DFT results

## amorphous SiO2 with 4.1 OH per nm², carrying the product of O-H* + Mo(MeCp)(CO)2(NO) → O-Mo(CO)2(NO)* + MeCpH, reaction Mo(CO)2(NO)* + H2 → MoH(CO)2(NO)* + H* (with that H on an atom that held the fragment), slab cell with a surface area of 1.45 nm²
r2SCAN+rVV10 results
remark: one patch of a glass that a learned potential made; the slab has a lower form
net Bader charge of the reacting O atom at the TS: -1.48 e
net Bader charge of the reacting Mo atom at the TS: 1.65 e